Simulation summary

r²SCAN-D4//ωB97X-D3(BJ) run on gaseous Pt(MeCp), name: (methylcyclopentadienyl)platinum finished: adiabatic ionization energy = 6.98 eV
transition-state theory on r²SCAN+rVV10 (no better than guessing on published processes) run on clean Cu(111) vs. methylated amorphous SiO2 as a proxy for SiOCH, with Si-CH3 and OH densities of 2.8 and 1.4 nm⁻², initial uptake of bis(ethylcyclopentadienyl)ruthenium after the inhibitor pyridine (100 Pa; a full layer wherever it stays), precursor at 10 Pa (remark: this method missed its lab check on sticking probabilities; first steps on ideal surfaces, not a film's selectivity; one patch of a glass that a learned potential made; the slab may have a lower form; this approach missed its lab check on selectivity; uptake on Cu(111) is rough; uptake on SiOCH may be too high) finished: log10[uptake rate on Cu(111) / uptake rate on SiOCH] at 250 °C = -3.5, log10[uptake rate on Cu(111) / uptake rate on SiOCH] at 350 °C = 12.6